| Compound | Symmetry | Method | Magnetization M [μB/atom] |
|---|---|---|---|
| MnTiVSe2S2 | Cm | r²SCAN | 0.00 |